orthorhombic Y$_{2}$CaH$_{8}$ (Immm) by r²SCAN -> H–H nearest-neighbor distance 2.18 angstrom, minimum Y–H interatomic distance 2.20 angstrom, minimum Ca–H interatomic distance 2.24 angstrom
triclinic C$_{11}$H$_{11}$N$_{3}$O$_{7}$ (P-1) by r2SCAN+rVV10 -> minimum H–N interatomic distance 1.01 angstrom, minimum H–O interatomic distance 1.01 angstrom, minimum C–H interatomic distance 1.08 angstrom, minimum C–O interatomic distance 1.23 angstrom, minimum C–N interatomic distance 1.33 angstrom, C–C nearest-neighbor distance 1.34 angstrom
monoclinic V$_{2}$Hf$_{2}$C$_{3}$ (C2/m) by r²SCAN -> minimum V–C interatomic distance 2.02 angstrom, minimum Hf–C interatomic distance 2.25 angstrom
Ca2CrSbO6 (P21/m) by r2SCAN+U -> minimum Sb–O interatomic distance 1.96 angstrom, minimum Cr–O interatomic distance 1.99 angstrom, minimum Ca–O interatomic distance 2.30 angstrom
rhombohedral Al$_{9}$LaCa$_{2}$ (R-3m) by r²SCAN -> Al–Al nearest-neighbor distance 2.70 angstrom, minimum Ca–Al interatomic distance 3.25 angstrom, minimum La–Al interatomic distance 3.26 angstrom
monoclinic MgSi$_{16}$O$_{32}$ (P2/m) by r²SCAN -> minimum Si–O interatomic distance 1.60 angstrom, minimum Mg–O interatomic distance 3.55 angstrom
Ag2PuBr6 (P21/c) by r2SCAN+rVV10 -> minimum Ag–Br interatomic distance 2.74 angstrom, minimum Pu–Br interatomic distance 2.75 angstrom
orthorhombic ordered YSb$_{0.25}$As$_{0.75}$ (Cmmm) by r2SCAN+rVV10 -> minimum Y–As interatomic distance 2.89 angstrom, minimum Y–Sb interatomic distance 3.01 angstrom
Rh3PdGa2 (Pmc21) by r²SCAN -> minimum Rh–Ga interatomic distance 2.51 angstrom, minimum Pd–Ga interatomic distance 2.57 angstrom
trigonal SnVTiC (P-3m1) by r²SCAN -> minimum V–C interatomic distance 2.05 angstrom, minimum Ti–C interatomic distance 2.13 angstrom, minimum V–Sn interatomic distance 2.87 angstrom
orthorhombic URb$_{3}$O$_{4}$ (Cmmm) by r2SCAN+U -> minimum U–O interatomic distance 1.99 angstrom, minimum Rb–O interatomic distance 2.78 angstrom
monoclinic Ga$_{4}$Pt$_{2}$Sr$_{3}$ (C2/m) by r²SCAN -> minimum Pt–Ga interatomic distance 2.49 angstrom, minimum Sr–Ga interatomic distance 3.30 angstrom, minimum Sr–Pt interatomic distance 3.32 angstrom
triclinic Rb$_{2}$BiCl$_{5}$O$_{20}$ (P-1) by r²SCAN -> minimum Cl–O interatomic distance 1.42 angstrom, minimum Bi–O interatomic distance 2.28 angstrom, minimum Rb–O interatomic distance 2.84 angstrom
orthorhombic Zn$_{3}$Pd$_{4}$Ca$_{2}$ (Cmce) by r²SCAN -> minimum Pd–Zn interatomic distance 2.53 angstrom, minimum Ca–Pd interatomic distance 2.96 angstrom
tetragonal WZnMg$_{2}$N$_{4}$ (I-42m) by r²SCAN -> minimum W–N interatomic distance 1.87 angstrom, minimum Mg–N interatomic distance 2.07 angstrom, minimum Zn–N interatomic distance 2.07 angstrom
orthorhombic PaMnLiSe$_{4}$ (Imma) by r2SCAN+rVV10 -> minimum Li–Se interatomic distance 2.56 angstrom, minimum Mn–Se interatomic distance 2.68 angstrom, minimum Pa–Se interatomic distance 2.72 angstrom
ScIrSi2 (Pnma) by r²SCAN -> minimum Ir–Si interatomic distance 2.42 angstrom, minimum Sc–Si interatomic distance 2.75 angstrom
KCu2UBr8 (P-1) by r2SCAN+U -> minimum Cu–Br interatomic distance 2.26 angstrom, minimum U–Br interatomic distance 2.74 angstrom, minimum K–Br interatomic distance 3.35 angstrom
hexagonal Pb$_{3}$Th$_{5}$ (P6$_{3}$/mcm) by r²SCAN -> minimum Th–Pb interatomic distance 3.24 angstrom, Th–Th nearest-neighbor distance 3.26 angstrom
rhombohedral OsRhLi$_{2}$O$_{6}$ (R3) by r²SCAN -> minimum Os–O interatomic distance 1.88 angstrom, minimum Li–O interatomic distance 1.90 angstrom, minimum Rh–O interatomic distance 1.99 angstrom
CeNiSnH (Pnma) by r²SCAN -> minimum Ni–H interatomic distance 1.58 angstrom, minimum Ce–H interatomic distance 2.32 angstrom, minimum Ni–Sn interatomic distance 2.66 angstrom
cubic Al$_{4}$Zn$_{4}$Ba$_{3}$ (I-43m) by r²SCAN -> minimum Zn–Al interatomic distance 2.60 angstrom, minimum Ba–Zn interatomic distance 3.36 angstrom
tetragonal SnNi$_{4}$La$_{2}$Sb$_{3}$ (P-4m2) by r²SCAN -> minimum Ni–Sb interatomic distance 2.53 angstrom, minimum Ni–Sn interatomic distance 2.56 angstrom, minimum La–Ni interatomic distance 3.29 angstrom
tetragonal MgCa$_{2}$Sr (P4/mmm) by r²SCAN -> minimum Ca–Mg interatomic distance 3.46 angstrom, Sr–Sr nearest-neighbor distance 4.03 angstrom
orthorhombic W$_{2}$Nb$_{3}$B$_{6}$ (Cmmm) by r²SCAN -> B–B nearest-neighbor distance 1.82 angstrom, minimum Nb–B interatomic distance 2.36 angstrom, minimum W–B interatomic distance 2.36 angstrom
SrGaOsO6 (P312) by r²SCAN -> minimum Os–O interatomic distance 1.88 angstrom, minimum Ga–O interatomic distance 1.97 angstrom, minimum Sr–O interatomic distance 2.55 angstrom
rhombohedral Au$_{3}$Mg$_{4}$ (R-3m) by r²SCAN -> minimum Mg–Au interatomic distance 2.72 angstrom
tetragonal RuTaSrAs$_{2}$ (I-4m2) by r²SCAN -> minimum Ru–As interatomic distance 2.57 angstrom, minimum Ta–As interatomic distance 2.57 angstrom, minimum Sr–As interatomic distance 3.29 angstrom
tetragonal Pt$_{4}$Ti$_{2}$ZrSb$_{4}$ (I-42m) by r²SCAN -> minimum Pt–Sb interatomic distance 2.63 angstrom, minimum Ti–Pt interatomic distance 2.64 angstrom, minimum Zr–Pt interatomic distance 2.68 angstrom
orthorhombic Cu$_{5}$Pt$_{6}$Ta (Cmmm) by r²SCAN -> minimum Pt–Cu interatomic distance 2.65 angstrom, minimum Ta–Pt interatomic distance 2.66 angstrom
orthorhombic Pu$_{2}$CuRbS$_{4}$ (Cmcm) by r²SCAN -> minimum Cu–S interatomic distance 2.32 angstrom, minimum Pu–S interatomic distance 2.75 angstrom, minimum Rb–S interatomic distance 3.27 angstrom
monoclinic CdCaTlBr$_{5}$ (C2/c) by r2SCAN+rVV10 -> minimum Cd–Br interatomic distance 2.60 angstrom, minimum Ca–Br interatomic distance 2.79 angstrom, minimum Tl–Br interatomic distance 3.20 angstrom